TlAlF4 (thallium tetrafluoroaluminate) in C2/c, monoclinic by hybrid DFT (HSE06) -> ΔHf -3.12 eV atom⁻¹
NaLi4CuN2 in Imm2 by DFT (r2SCAN) -> ΔHf -0.32 eV atom⁻¹
Rb2ZnH4 in Pnma, orthorhombic by DFT (r2SCAN) -> ΔHf -0.33 eV atom⁻¹
YbCuSb in P63/mmc, hexagonal by DFT (r2SCAN) -> ΔHf -0.78 eV atom⁻¹
Ca4Al4Si4H3 in P3m1 by DFT (r2SCAN) -> ΔHf -0.45 eV atom⁻¹
Be2SiO4 in R-3 by DFT (r2SCAN) -> ΔHf -3.02 eV atom⁻¹ [observed: formation enthalpy -2146 kJ/mol, or -3.1774 eV/atom (trigonal, 298 K)]
Rb4WO5 in Cm by DFT (r2SCAN) -> ΔHf -2.03 eV atom⁻¹
KCd4V3O12 in C2/c, monoclinic by r2SCAN+rVV10 -> ΔHf -2.13 eV atom⁻¹